DFT results

adsorbate-free Cu (111) facet, O atom (bonded to C, and to Cu of the surface) of intact adsorbed acetone, coverage 1.14 per nm² | PBEsol ΔSCF on r²SCAN+rVV10 geometries (remark: not checked against measurements) | core-level O 1s binding-energy shift (relative to O bonded to C in gaseous acetone, after adding the adsorbate-free surface's work function): -1.11 eV
gas-phase dissociative electron attachment e⁻ + InMeBr → InBr⁻ + CH3 | B2GP-PLYP-D3(BJ)//ωB97X-D3(BJ) (remark: not checked against measurements) | thermochemical threshold energy at 0 K: 0.01 eV
gaseous c-C5H10, name: cyclopentane | B2GP-PLYP-D3(BJ)//ωB97X-D3(BJ) | vertical ionization energy: 11.19 eV | adiabatic ionization energy: 10.09 eV
the aqueous cleavage of the Si-Si bond of Si(SiH3)2(OH)-SiH3 (a cluster model of silicon) by HF with acetic acid, 3 further explicit waters, etchant at 1 mol/L, its parts already together, associative path | PBE0-D3(BJ)/SMD//B3LYP-D4 (remark: this method missed its lab check) | Gibbs energy barrier at 25 °C (largest rise from the reactants or any minimum reached first): 92.5 kJ/mol | log10 of the Eyring rate per bond in s⁻¹ (25 °C, 1 mol/L of preassociated etchant): -3.4